Computed values

Formula & Symmetry & Case & Theory & Remark & Result \\
\hline
CsSbF6 & R-3 & (11-20) surface, 3.8 Å film & DFT (PBE) & doubtful: it includes the strain energy of another functional's geometry & surface formation energy 0.06 J/m^2 \\
Ba$_2$CaWO$_6$ (barium calcium tungsten oxide) & I4/m & neutral v$_{Ba}$, 30-atom simulation cell & DFT (LDA) & - & total spin moment m$_s$ of the cell 2 μ_B; largest atomic spin magnetic moment 0.411 μ_B \\